Relaxed structures from a DFT study of interstitial Ni at the P core of the Lomer edge dislocation in GaP (F-43m)

They can include metastable forms and reference structures, such as a clean host or a free molecule. Learned potentials proposed many of the starting structures, and made any amorphous part.

The defect in the dipole's cell (Ga280NiP280, charge +1, net moment 1 μB), relaxed in r2SCAN:
561
Lattice="19.1433 -19.3605 -1.9294 19.1434 19.3605 1.9258 0 0 15.4207" pbc="T T T"
Ga 19.165 -17.299 -0.002
P 17.36 -15.865 -0.003
P 21.182 -15.919 -0.003
Ga 19.662 -11.771 -0.003
Ga 23.497 -11.808 -0.003
Ga 15.916 -11.668 -0.002
Ga 12.158 -11.501 -0.002
P 25.495 -10.46 -0.003
P 21.598 -10.389 -0.003
P 14.086 -10.253 -0.002
P 17.826 -10.333 -0.003
P 10.223 -10.246 -0.001
Ga 8.29 -6.411 0
Ga 12.124 -6.41 -0.002
Ga 15.879 -6.305 -0.003
Ga 19.6 -6.222 -0.003
Ga 23.455 -6.211 -0.003
Ga 27.382 -6.129 -0.003
Ga 31.324 -6.129 -0.003
P 10.208 -5.162 -0.001
P 6.457 -5.02 0
P 13.958 -5.019 -0.002
P 17.665 -4.838 -0.002
P 21.474 -4.827 -0.003
P 25.359 -4.772 -0.003
P 33.346 -4.772 -0.003
P 29.353 -4.658 -0.003
Ga 8.991 -1.193 -0.001
Ga 11.417 -1.196 -0.001
Ga 5.318 -0.789 0
Ga 15.095 -0.79 -0.002
Ga 1.466 -0.712 0
Ga 18.951 -0.714 -0.002
Ga 22.833 -0.675 -0.006
Ga 35.871 -0.668 -0.003
Ga 26.787 -0.582 -0.006
Ga 31.925 -0.576 -0.003
P 18.786 -18.645 1.926
Ga 21.399 -14.553 1.925
Ga 17.588 -14.506 1.925
P 23.409 -13.204 1.924
P 19.546 -13.138 1.924
P 15.842 -12.992 1.925
Ga 10.211 -8.957 1.927
Ga 14.076 -8.963 1.926
Ga 17.83 -8.994 1.925
Ga 21.604 -9 1.925
Ga 25.488 -9.028 1.925
P 8.274 -7.702 1.927
P 12.147 -7.699 1.926
P 15.953 -7.619 1.925
P 19.696 -7.59 1.925
P 23.535 -7.614 1.925
P 27.42 -7.566 1.925
Ga 10.202 -3.885 1.926
Ga 6.567 -3.712 1.928
Ga 13.843 -3.711 1.925
Ga 17.473 -3.483 1.925
Ga 21.291 -3.454 1.925
Ga 25.227 -3.375 1.925
Ga 33.479 -3.374 1.925
Ga 29.355 -3.227 1.925
P 8.45 -2.431 1.927
P 11.96 -2.433 1.929
P 4.911 -2.126 1.928
P 15.503 -2.127 1.927
P 19.29 -2.063 1.926
P 23.148 -2.033 1.925
P 35.556 -2.031 1.924
P 27.156 -1.929 1.925
P 31.552 -1.927 1.924
Ga 7.859 1.829 1.927
Ga 12.55 1.827 1.927
Ga 3.884 2.014 1.927
Ga 16.526 2.011 1.927
Ga 20.384 2.059 1.926
Ga 24.137 2.088 1.924
Ga 34.519 2.123 1.924
Ga 27.684 2.522 1.925
Ga 30.989 2.567 1.925
P 10.207 2.98 1.927
P 5.99 3.327 1.926
P 14.422 3.323 1.928
P 18.372 3.44 1.927
P 22.186 3.499 1.926
P 25.734 3.727 1.925
P 32.93 3.775 1.924
P 29.329 4.128 1.926
Ni 27.26 5.362 1.923
Ga 8.271 7.413 1.927
Ga 12.146 7.413 1.927
Ga 16.063 7.551 1.927
Ga 19.899 7.589 1.927
Ga 23.647 7.692 1.926
Ga 27.416 7.895 1.924
P 10.209 8.879 1.927
P 14.066 8.9 1.927
P 17.963 8.969 1.927
P 21.737 9.026 1.927
P 25.474 9.107 1.926
Ga 19.96 13.139 1.927
Ga 23.679 13.057 1.927
Ga 16.106 13.15 1.927
P 18.086 14.534 1.926
P 21.894 14.523 1.926
Ga 19.171 -17.3 3.853
P 17.368 -15.865 3.853
P 21.185 -15.919 3.852
Ga 19.661 -11.771 3.852
Ga 23.497 -11.808 3.852
Ga 15.914 -11.668 3.853
Ga 12.153 -11.502 3.856
P 25.495 -10.46 3.852
P 21.597 -10.39 3.852
P 14.083 -10.255 3.854
P 17.824 -10.334 3.852
P 10.214 -10.246 3.854
Ga 8.29 -6.411 3.855
Ga 12.124 -6.41 3.853
Ga 15.88 -6.305 3.852
Ga 19.6 -6.222 3.853
Ga 23.455 -6.211 3.852
Ga 27.382 -6.129 3.852
Ga 31.324 -6.129 3.853
P 10.208 -5.162 3.854
P 6.457 -5.02 3.855
P 13.959 -5.019 3.853
P 17.665 -4.838 3.853
P 21.474 -4.827 3.853
P 25.359 -4.772 3.852
P 33.346 -4.772 3.852
P 29.353 -4.658 3.853
Ga 8.991 -1.192 3.855
Ga 11.416 -1.194 3.856
Ga 5.318 -0.789 3.855
Ga 15.094 -0.79 3.854
Ga 1.465 -0.712 3.855
Ga 18.95 -0.714 3.853
Ga 22.834 -0.675 3.856
Ga 35.871 -0.668 3.851
Ga 26.787 -0.583 3.856
Ga 31.925 -0.576 3.852
P 7.422 0.511 3.854
P 12.991 0.507 3.856
P 3.516 0.668 3.855
P 16.899 0.666 3.855
P 20.774 0.714 3.853
P 24.661 0.78 3.858
P 34.046 0.788 3.852
P 28.238 1.286 3.865
P 30.474 1.293 3.861
Ga 10.208 4.449 3.855
Ga 6.154 4.712 3.854
Ga 14.26 4.71 3.855
Ga 18.16 4.806 3.855
Ga 21.974 4.855 3.857
Ga 25.644 5.098 3.868
Ga 33.051 5.093 3.853
Ga 29.374 5.376 3.877
P 8.25 5.966 3.854
P 12.167 5.966 3.855
P 16.15 6.154 3.855
P 20.014 6.222 3.855
P 23.719 6.374 3.855
P 27.438 6.598 3.882
P 31.301 6.582 3.851
Ga 10.209 10.324 3.854
Ga 14.073 10.332 3.855
Ga 17.956 10.36 3.855
Ga 21.73 10.366 3.854
Ga 25.485 10.401 3.853
P 16.026 11.746 3.855
P 23.607 11.742 3.854
P 12.142 11.794 3.854
P 19.864 11.77 3.854
Ga 18.269 15.909 3.854
Ga 22.085 15.879 3.854
P 20.269 17.298 3.853
P 18.786 -18.645 5.781
Ga 21.399 -14.552 5.78
Ga 17.587 -14.506 5.78
P 23.409 -13.204 5.78
P 19.545 -13.138 5.78
P 15.84 -12.991 5.781
Ga 10.211 -8.956 5.784
Ga 14.076 -8.963 5.781
Ga 17.83 -8.994 5.78
Ga 21.604 -9 5.78
Ga 25.488 -9.028 5.78
P 8.274 -7.7 5.782
P 12.147 -7.699 5.781
P 15.953 -7.62 5.78
P 19.696 -7.59 5.78
P 23.535 -7.615 5.78
P 27.42 -7.566 5.78
Ga 10.202 -3.884 5.781
Ga 6.568 -3.712 5.783
Ga 13.842 -3.712 5.78
Ga 17.472 -3.482 5.78
Ga 21.29 -3.455 5.781
Ga 25.227 -3.377 5.781
Ga 33.479 -3.374 5.78
Ga 29.354 -3.227 5.781
P 8.45 -2.431 5.782
P 11.961 -2.433 5.784
P 4.911 -2.127 5.783
P 15.502 -2.127 5.782
P 19.29 -2.063 5.781
P 23.147 -2.035 5.783
P 35.556 -2.031 5.779
P 27.155 -1.932 5.783
P 31.551 -1.927 5.78
Ga 7.86 1.83 5.782
Ga 12.551 1.828 5.783
Ga 3.886 2.013 5.782
Ga 16.53 2.012 5.782
Ga 20.392 2.059 5.781
Ga 24.18 2.12 5.78
Ga 34.531 2.12 5.779
Ga 27.706 2.571 5.784
Ga 31.008 2.573 5.785
P 10.208 2.98 5.782
P 5.992 3.327 5.781
P 14.424 3.324 5.783
P 18.376 3.439 5.783
P 22.197 3.494 5.782
P 25.767 3.771 5.782
P 32.948 3.774 5.781
P 29.355 4.116 5.789
Ga 8.271 7.413 5.782
Ga 12.146 7.413 5.782
Ga 16.062 7.551 5.783
Ga 19.898 7.589 5.783
Ga 23.642 7.694 5.784
Ga 27.405 7.887 5.81
P 10.209 8.879 5.782
P 14.066 8.9 5.782
P 17.962 8.97 5.783
P 21.733 9.028 5.783
P 25.469 9.113 5.783
Ga 19.96 13.139 5.782
Ga 23.679 13.056 5.782
Ga 16.106 13.15 5.782
P 18.086 14.534 5.782
P 21.894 14.523 5.782
Ga 19.17 -17.3 7.708
P 17.367 -15.865 7.708
P 21.185 -15.919 7.708
Ga 19.66 -11.771 7.707
Ga 23.497 -11.808 7.707
Ga 15.914 -11.667 7.708
Ga 12.151 -11.502 7.709
P 25.495 -10.46 7.707
P 21.597 -10.39 7.707
P 14.081 -10.256 7.708
P 17.824 -10.333 7.708
P 10.211 -10.249 7.709
Ga 8.289 -6.41 7.71
Ga 12.124 -6.41 7.708
Ga 15.88 -6.305 7.708
Ga 19.6 -6.223 7.708
Ga 23.455 -6.212 7.708
Ga 27.382 -6.13 7.708
Ga 31.324 -6.13 7.708
P 10.208 -5.161 7.71
P 6.457 -5.02 7.711
P 13.96 -5.02 7.709
P 17.666 -4.838 7.708
P 21.474 -4.828 7.709
P 25.358 -4.774 7.708
P 33.346 -4.772 7.707
P 29.353 -4.659 7.708
Ga 8.992 -1.191 7.709
Ga 11.415 -1.193 7.71
Ga 5.319 -0.789 7.71
Ga 15.094 -0.79 7.709
Ga 1.466 -0.713 7.71
Ga 18.951 -0.714 7.709
Ga 22.836 -0.67 7.708
Ga 35.871 -0.669 7.707
Ga 26.785 -0.577 7.708
Ga 31.923 -0.577 7.708
P 7.422 0.512 7.709
P 12.991 0.508 7.711
P 3.516 0.667 7.71
P 16.9 0.666 7.71
P 20.775 0.715 7.709
P 24.661 0.787 7.708
P 34.046 0.788 7.707
P 28.234 1.293 7.71
P 30.475 1.293 7.711
Ga 10.208 4.449 7.71
Ga 6.154 4.712 7.709
Ga 14.261 4.71 7.71
Ga 18.161 4.806 7.71
Ga 21.976 4.853 7.709
Ga 25.66 5.093 7.707
Ga 33.047 5.096 7.708
Ga 29.356 5.37 7.709
P 8.25 5.966 7.709
P 12.168 5.966 7.71
P 16.151 6.153 7.71
P 20.016 6.221 7.71
P 23.724 6.368 7.709
P 27.42 6.573 7.712
P 31.288 6.576 7.708
Ga 10.209 10.324 7.709
Ga 14.073 10.332 7.71
Ga 17.956 10.36 7.71
Ga 21.729 10.367 7.71
Ga 25.483 10.403 7.713
P 16.026 11.746 7.71
P 23.606 11.743 7.71
P 12.142 11.794 7.709
P 19.863 11.771 7.71
Ga 18.269 15.909 7.709
Ga 22.085 15.88 7.709
P 20.269 17.299 7.708
P 18.786 -18.645 9.636
Ga 21.399 -14.552 9.635
Ga 17.587 -14.506 9.635
P 23.409 -13.204 9.635
P 19.545 -13.138 9.635
P 15.84 -12.991 9.636
Ga 10.211 -8.956 9.634
Ga 14.076 -8.963 9.635
Ga 17.83 -8.995 9.635
Ga 21.604 -9.001 9.635
Ga 25.488 -9.028 9.635
P 8.273 -7.7 9.638
P 12.147 -7.699 9.636
P 15.953 -7.62 9.635
P 19.696 -7.591 9.635
P 23.534 -7.615 9.635
P 27.42 -7.567 9.635
Ga 10.202 -3.884 9.638
Ga 6.568 -3.712 9.639
Ga 13.843 -3.711 9.636
Ga 17.473 -3.482 9.636
Ga 21.292 -3.453 9.635
Ga 25.227 -3.375 9.635
Ga 33.479 -3.375 9.635
Ga 29.354 -3.227 9.635
P 8.45 -2.431 9.636
P 11.961 -2.434 9.637
P 4.912 -2.127 9.638
P 15.503 -2.127 9.637
P 19.291 -2.063 9.636
P 23.149 -2.032 9.635
P 35.556 -2.031 9.635
P 27.155 -1.929 9.635
P 31.552 -1.93 9.635
Ga 7.86 1.83 9.637
Ga 12.552 1.828 9.638
Ga 3.885 2.014 9.637
Ga 16.53 2.012 9.637
Ga 20.391 2.059 9.636
Ga 24.177 2.119 9.636
Ga 34.53 2.121 9.634
Ga 27.703 2.576 9.635
Ga 31.004 2.576 9.635
P 10.208 2.98 9.637
P 5.991 3.328 9.637
P 14.424 3.324 9.638
P 18.376 3.439 9.638
P 22.196 3.493 9.637
P 25.76 3.773 9.635
P 32.946 3.774 9.635
P 29.353 4.123 9.635
Ga 8.271 7.413 9.637
Ga 12.147 7.413 9.637
Ga 16.063 7.551 9.638
Ga 19.9 7.588 9.637
Ga 23.648 7.693 9.636
Ga 27.414 7.86 9.635
P 10.209 8.879 9.637
P 14.066 8.9 9.637
P 17.963 8.969 9.638
P 21.737 9.026 9.637
P 25.482 9.104 9.636
Ga 19.959 13.14 9.637
Ga 23.677 13.059 9.637
Ga 16.106 13.15 9.637
P 18.085 14.535 9.637
P 21.893 14.524 9.637
Ga 19.171 -17.3 11.563
P 17.367 -15.865 11.563
P 21.185 -15.919 11.563
Ga 19.66 -11.771 11.563
Ga 23.497 -11.808 11.563
Ga 15.913 -11.668 11.563
Ga 12.152 -11.502 11.561
P 25.495 -10.46 11.563
P 21.597 -10.39 11.562
P 14.082 -10.255 11.562
P 17.824 -10.334 11.563
P 10.214 -10.246 11.564
Ga 8.29 -6.412 11.566
Ga 12.124 -6.41 11.563
Ga 15.88 -6.305 11.563
Ga 19.6 -6.223 11.562
Ga 23.455 -6.212 11.562
Ga 27.382 -6.13 11.563
Ga 31.324 -6.13 11.563
P 10.208 -5.162 11.565
P 6.457 -5.021 11.566
P 13.959 -5.019 11.563
P 17.665 -4.838 11.563
P 21.474 -4.828 11.562
P 25.358 -4.773 11.562
P 33.347 -4.772 11.563
P 29.353 -4.659 11.562
Ga 8.992 -1.192 11.563
Ga 11.416 -1.194 11.564
Ga 5.319 -0.789 11.565
Ga 15.095 -0.79 11.564
Ga 1.466 -0.712 11.566
Ga 18.952 -0.714 11.564
Ga 22.836 -0.67 11.563
Ga 35.871 -0.669 11.562
Ga 26.785 -0.577 11.562
Ga 31.923 -0.577 11.561
P 7.423 0.511 11.564
P 12.992 0.507 11.566
P 3.516 0.668 11.565
P 16.9 0.666 11.565
P 20.775 0.715 11.564
P 24.661 0.787 11.563
P 34.046 0.788 11.561
P 28.234 1.293 11.56
P 30.475 1.293 11.56
Ga 10.208 4.449 11.565
Ga 6.154 4.712 11.564
Ga 14.261 4.71 11.566
Ga 18.161 4.806 11.565
Ga 21.976 4.853 11.564
Ga 25.66 5.093 11.563
Ga 33.047 5.096 11.561
Ga 29.355 5.37 11.561
P 8.25 5.966 11.565
P 12.167 5.966 11.565
P 16.151 6.153 11.566
P 20.016 6.221 11.565
P 23.724 6.368 11.563
P 27.42 6.573 11.557
P 31.287 6.576 11.561
Ga 10.209 10.323 11.565
Ga 14.073 10.332 11.565
Ga 17.956 10.36 11.565
Ga 21.728 10.367 11.563
Ga 25.482 10.403 11.559
P 16.026 11.746 11.565
P 23.606 11.743 11.563
P 12.142 11.794 11.565
P 19.863 11.771 11.564
Ga 18.269 15.909 11.564
Ga 22.085 15.88 11.565
P 20.269 17.299 11.564
P 18.786 -18.645 13.491
Ga 21.399 -14.553 13.491
Ga 17.588 -14.506 13.491
P 23.409 -13.204 13.49
P 19.546 -13.138 13.49
P 15.842 -12.992 13.491
Ga 10.211 -8.957 13.492
Ga 14.076 -8.963 13.49
Ga 17.83 -8.994 13.49
Ga 21.604 -9 13.49
Ga 25.488 -9.028 13.49
P 8.274 -7.702 13.494
P 12.147 -7.699 13.491
P 15.952 -7.619 13.49
P 19.696 -7.59 13.49
P 23.535 -7.614 13.49
P 27.42 -7.566 13.49
Ga 10.202 -3.884 13.493
Ga 6.568 -3.712 13.494
Ga 13.844 -3.711 13.491
Ga 17.473 -3.482 13.491
Ga 21.29 -3.455 13.49
Ga 25.227 -3.376 13.489
Ga 33.479 -3.374 13.49
Ga 29.355 -3.227 13.49
P 8.45 -2.431 13.491
P 11.96 -2.434 13.492
P 4.912 -2.126 13.493
P 15.503 -2.127 13.492
P 19.29 -2.063 13.491
P 23.147 -2.035 13.488
P 35.556 -2.031 13.49
P 27.155 -1.932 13.488
P 31.551 -1.927 13.49
Ga 7.86 1.829 13.492
Ga 12.551 1.827 13.493
Ga 3.886 2.014 13.492
Ga 16.53 2.012 13.492
Ga 20.392 2.059 13.492
Ga 24.179 2.12 13.492
Ga 34.531 2.12 13.489
Ga 27.706 2.571 13.486
Ga 31.008 2.573 13.486
P 10.208 2.98 13.492
P 5.992 3.327 13.492
P 14.423 3.323 13.494
P 18.376 3.439 13.493
P 22.197 3.494 13.492
P 25.767 3.771 13.488
P 32.948 3.774 13.488
P 29.355 4.116 13.483
Ga 8.271 7.413 13.492
Ga 12.146 7.413 13.492
Ga 16.062 7.551 13.493
Ga 19.897 7.589 13.492
Ga 23.641 7.694 13.488
Ga 27.404 7.887 13.458
P 10.209 8.879 13.492
P 14.065 8.9 13.492
P 17.961 8.97 13.493
P 21.733 9.028 13.491
P 25.468 9.113 13.49
Ga 16.107 13.15 13.492
Ga 19.96 13.139 13.492
Ga 23.679 13.056 13.492
P 18.086 14.534 13.492
P 21.894 14.522 13.492
P 7.423 0.511 15.419
P 12.991 0.507 15.421
P 3.516 0.668 15.42
P 16.899 0.666 15.42
P 20.774 0.714 15.419
P 24.661 0.779 15.413
P 34.046 0.788 15.416
P 28.238 1.287 15.405
P 30.474 1.293 15.41
Ga 10.208 4.449 15.42
Ga 6.154 4.712 15.42
Ga 14.26 4.71 15.421
Ga 18.16 4.806 15.42
Ga 21.973 4.855 15.417
Ga 25.644 5.098 15.401
Ga 33.051 5.093 15.416
Ga 29.372 5.376 15.395
P 8.25 5.966 15.42
P 12.167 5.966 15.42
P 16.15 6.153 15.421
P 20.014 6.222 15.42
P 23.719 6.374 15.418
P 27.437 6.6 15.387
P 31.3 6.582 15.418
Ga 10.209 10.324 15.42
Ga 14.073 10.332 15.42
Ga 17.956 10.36 15.42
Ga 21.729 10.366 15.42
Ga 25.485 10.401 15.421
P 16.026 11.746 15.42
P 23.607 11.741 15.42
P 12.142 11.794 15.42
P 19.864 11.77 15.42
Ga 18.269 15.909 15.419
Ga 22.085 15.879 15.419
P 20.269 17.299 15.419
